According to HSE12s, Zn7S2Se3Te2 (space group R3m) has a theoretical direct band gap of 1.355 eV and a hole eff. mass (directional harmonic avg.) of 0.324 m0.